Computed values

Calculations on the (101) surface plane of UCuBa₂O₆ (I4/m) with r²SCAN yield a surface energy of 0.80 J/m2.
Calculations on CdGe2O5 (P-1) with r2SCAN+rVV10 yield a formation energy of -1.77 eV/atom.
Calculations on SnCu₂Se₂S (Cmc2₁) with r²SCAN yield a bulk modulus of 65 GPa.
With r²SCAN, we obtain for the (001) surface plane of SnScCuS₃ (Cmc2₁) a surface energy of 0.42 J/m2.